Calculated properties

monoclinic O2Zr (P21/c), pair made of a fluorine-on-oxygen substitution and a gallium-on-zirconium substitution, charge state -1, total spin 1/2, O site with CN = 3 (avg. O–Zr 2.09 Å), point group ≈ C1 by r²SCAN on HSE06 geometries (remark: this charge is never the stable one) => total fluorine spin population 0.04 electrons, total gallium spin population 0.47 electrons, total oxygen spin population 0.33 electrons, total zirconium spin population 0.15 electrons